Simulation summary

PBEsol predicts that neutral Ni on the Ta site (NiTa) in Ni7Ta in Fm-3m (32-atom cell) (remark: doubtful: the run may have ended in a false, metastable or unconverged electronic or spin state) has a maximum spin magnetic moment on a single atom of 0.322 μB.
r2SCAN+SOC predicts that a neutral vacancy on the Ba sublattice (VBa) (next to 8 Au and 4 Si) in Au3Ba2Si in Pmm2 (24-atom cell) has a density of electronic states g(E) within roughly 0.4 eV on either side of the Fermi level of 0.503 states/eV per atom.
r2SCAN gives substitutional Er on the Al site (ErAl) (site 2 of 5) in Al5Ga3N7P in P3m1 (1 in 15) a calculated E_LUMO − E_HOMO of 0.000 eV.
PBEsol predicts that neutral Al on the In site (AlIn) in AlInN4Sc2 in Cmmm (48-atom cell, from the pure elements) has a defect formation enthalpy ΔHf of -2.5 eV.
vdW-DF-cx predicts that a neutral vacancy on the Zn sublattice (VZn) (next to 1 Pt and 2 Zn) in La3Pt2Zn4 in C2/m (27-atom cell) has a density of electronic states g(E) within roughly 0.4 eV on either side of the Fermi level of 0.738 states/eV per atom.
PET-OMat-S (machine-learned potential) gives Co6GaGeNb4 in P-6m2 a C44 of 67.09 GPa, a maximum zone-centre vibrational frequency of the computational cell of 360.3 1/cm, a ν (Hill average) of 0.298, a longitudinal wave velocity of the polycrystalline aggregate of 5.832 km/s, an aggregate shear-wave velocity VS of 3.126 km/s and a ΘD (elastic) of 438.6 K.
HISS predicts that the (100) face of Al4Ca in I4/mmm (10.7 Å film) has a density of electronic states g(E) within roughly 0.2 eV on either side of the Fermi level of 0.249 states/eV per atom.
r2SCAN+SOC predicts that substitutional Pt on the Pd site (PtPd) (next to 3 La and 6 Zn) in La3Pd4Zn4 in C2/m (1 in 12) has a density of electronic states g(E) within roughly 0.4 eV on either side of the Fermi level of 0.519 states/eV per atom.
PBEsol predicts that Al3Fe in P4_2/mnm has a volume of 15 A^3/atom.
SOGGA gives substitutional P on the As site (PAs) (3-fold site) in As4Te3 in R-3m (1 in 16) (remark: doubtful: it includes the strain energy of another functional's geometry) a ΔE_sub of 0.4 eV.
PBEsol gives the (010) face of Br3CsK2 in Immm (13.7 Å film) a surface energy per unit area of 0.1 J m⁻².
r2SCAN gives the (100) face of C3HfSi2 in Imm2 (8.0 Å film) a surface energy per unit area of 2.1 J m⁻².
TPSSh gives O4SrW in C2/c a calculated largest spacing between adjacent energy levels near the Fermi level of 5.430 eV and a calculated E_LUMO − E_HOMO of 5.430 eV.
WC gives Co3NiTaZr in R3m (remark: doubtful: the smearing may have much effect on the result) a magnetic moment per atom of 0.0 Bohr magnetons per atom.
BEEF-vdW gives the (100) face of Fe2MnNi in I4/mmm (5.2 Å film) a density of electronic states g(E) within roughly 0.2 eV on either side of the Fermi level of 1.277 states/eV per atom, a spin polarization near the Fermi level of -30.03 % and a maximum spin magnetic moment on a single atom of 3.532 μB.
r2SCAN+rVV10 predicts that La3MnGaS7 in P63 (remark: not the ground state) has a maximum spin magnetic moment on a single atom of 4.398 μB.